Calculated properties

Compound; Symmetry; System; Method; Mean Hf 4f7/2 core-electron binding energy (CEBE) neglecting final-state effects [eV]; Span of 4f7/2 core-level energies over all hafnium sites without final-state effects [eV]
HfZr3O8; P-1; element: Hf; r2SCAN, initial state alone; 12.33; 0.00